DFT results

* ordered W0.5Mo0.5S1.5Se0.5, In at the W position (In_W) in a sheet, 1 in 6: HISS (remark: doubtful) CBM depth below vacuum 5.3 eV
* Ta-Rh-Pt compound Ta6RhPt5 (space group Immm): r2SCAN+SOC electronic density of states near the Fermi level (within about 0.4 eV) 0.540 states/eV per atom
* Hf3Ti2C2N3 (space group R-3m), neutral Hf vacancy (next to 6 N), 40-atom cell: DFT-PBEsol electronic density of states near the Fermi level (within about 0.4 eV) 0.244 states/eV per atom
* Ag-In compound AgIn4 (space group I4/m), (110) facet, 9.8 Å film: DFT-r2SCAN (remark: doubtful: the cells may differ in a second way, such as a distortion that only some of them made, so their differences needn't come from the stated change) work function 3.9 eV
* ordered Zr0.5Ti0.5Pd7 (space group P4/mmm), neutral Pd-site vacancy (V_Pd) (site 5 of 5), 32-atom cell: DFT-r2SCAN mean outward relaxation of the nearest neighbours around the defect -0.043 Å, largest displacement of a host atom 0.089 Å
* Nb4MoSi3 (space group C2/c), Cr substituting for Mo, 1 in 4: DFT-PBEsol electronic density of states near the Fermi level (within about 0.4 eV) 0.602 states/eV per atom
* gold antimonide (Au2Sb) (space group P6_3/mmc), (11-20) facet, 6.2 Å film: PET-OMAD-S (machine-learned potential) surface energy 0.9 J m⁻²
* calcium copper fluoride (Ca2CuF8) (space group C2/m): SevenNet-0+D3(BJ) (machine-learned potential) average volume per atom 13 Å³ per atom
* Mn-Fe-Al compound MnFeAl (space group I4mm), (110) facet, 9.4 Å film: HSE12 (remark: doubtful) work function 4.5 eV
* CuAu-type PtNi, Zn at the Pt position (Zn_Pt), 1 in 16: BEEF-vdW electronic density of states near the Fermi level (within about 0.4 eV) 1.392 states/eV per atom, spin polarisation near the Fermi level -37.30 %, cell spin magnetic moment 15.22 μ_B, largest single-site spin moment (m_max) 0.677 μ_B
* Mg3La2Pd2 (space group C2/m), (100) surface, 14.4 Å film: rev-vdW-DF2 (remark: doubtful: it includes the strain energy of another functional's geometry) surface energy 1.1 J m⁻²
* HgCd2Se2Te (space group Cm), P at the Se position (P_Se) (site 3 of 4), 1 in 12: DFT-HSE06 (remark: doubtful: it includes the strain energy of another functional's geometry) ΔE_sub 2.3 eV
* ordered Cd0.5Zn0.5S (space group I-42d): GLLB-SC theoretical direct band gap 2.776 eV
* Y-Pt-Ga compound YPt6Ga (space group P4/mmm), Cu at the Pt position (Cu_Pt) (next to 2 Ga, 8 Pt and 2 Y), 1 in 24: DFT-r2SCAN ΔE_sub 0.3 eV
* Pd-Cu-Ga compound Pd3CuGa2 (space group Ibam): DFT-PBEsol electronic density of states near the Fermi level (within about 0.4 eV) 0.262 states/eV per atom, shear modulus (VRH average) 29.05 GPa, Young's modulus (Voigt–Reuss–Hill average) 82.25 GPa, Poisson's ratio (Voigt–Reuss–Hill average) 0.415, speed of sound (longitudinal, polycrystalline) 4.463 km s⁻¹, isotropic aggregate V_S 1.698 km s⁻¹
* TlAg2AsS4 (space group I222): DFT-PBEsol average electron effective mass 0.90 m₀
* LaRhPdSbAs (space group P4/nmm), (100) surface, 4.5 Å film: r2SCAN+SOC (remark: doubtful: it includes the strain energy of another functional's geometry) surface energy 0.9 J m⁻²
* CuAg2SbSe4 (100) (space group I-42m), 14.3 Å film: DFT-PBEsol work function 5.0 eV
* Mg-Pt-Ag-Ga compound MgPtAgGa (space group F-43m), (110) facet, 8.9 Å film: HISS work function 4.5 eV
* FeCoNi3 (space group I4mm), (110) surface, 6.9 Å film: DFT-HSE06 (remark: doubtful: it includes the strain energy of another functional's geometry) surface energy 1.5 J m⁻²
* iridium fluoride (IrF4) (space group Fdd2), (100) facet, 11.7 Å film: DFT-PBEsol mean nearest-neighbour (NN) spacing 1.882 Å, film thickness (nucleus to nucleus) 12.89 Å, min. internuclear distance 1.833 Å
* Sn3ZrS7Se (space group Pm), free-standing 2D crystal, 2 layers: HSE06+D3 mean nearest-neighbour (NN) spacing 2.556 Å, thickness excluding van der Waals radii 9.246 Å, mean interlayer spacing ⟨d⟩ 6.167 Å
* Mo-Pd-Rh compound MoPd3Rh5 (space group Imm2): DFT-r2SCAN electronic density of states near the Fermi level (within about 0.4 eV) 0.969 states/eV per atom, formation energy referenced to the I4/mmm phases of MoPd8 and MoRh8 51.73 meV atom⁻¹
* CuThPO (100) (space group P4/nmm), 7.7 Å film: DFT-r2SCAN surface energy 1.5 J m⁻²
* rubidium chromium chloride (Rb2CrCl4) (space group I4/mmm), (100) facet, 5.0 Å film: DFT-PBEsol surface energy 0.2 J m⁻²
* ordered In0.125Ga0.875P0.625As0.375 (space group Pm), neutral antisite As on the P sublattice (As_P) (site 3 of 5), 32-atom cell, from the pure elements: DFT-HSE06 (remark: doubtful: it includes the strain energy of another functional's geometry) formation enthalpy 0.1 eV
* monoclinic NbInO4, Ag at the In position (Ag_In), 25% Ag: DFT-r2SCAN (remark: doubtful: the cells may be in different spin or electronic states, so their differences needn't come from the stated change) cell spin magnetic moment 2 μ_B
* Ag3Ga2, (0001) film, about 11 Å thick, with Al for the outermost Ga: DFT-PBEsol (remark: doubtful: the cells may differ in a second way, such as a distortion that only some of them made, so their differences needn't come from the stated change) electronic density of states near the Fermi level (within about 0.2 eV) 0.317 states/eV per atom
* Ta-Nb compound TaNb2 (space group Cmmm), (010) facet, 6.9 Å film: SCAN+rVV10 (remark: doubtful: it includes the strain energy of another functional's geometry) surface energy 2.6 J m⁻²
* Ni-Cu-In compound Ni5Cu3In4 (space group P2/m), Ge at the In position (Ge_In) (next to 3 Cu and 7 Ni), 1 in 8: DFT-r2SCAN unit-cell parameter a 5.255 Å, lattice parameter b 4.172 Å, length of lattice vector c 7.501 Å, avg. dopant–NN distance (10 neighbors) 2.517 Å, relative change in volume per atom -1.385 %
* V-Ni-Al compound VNi2Al3 (space group P4/mmm), neutral Al-site vacancy (v_Al) (13-fold site), 24-atom cell: vdW-DF2 electronic density of states near the Fermi level (within about 0.4 eV) 0.662 states/eV per atom
* Lu-Li-Ag compound LuLi3Ag2 (space group C2/m): DFT-PBEsol E_form -0.1 eV per atom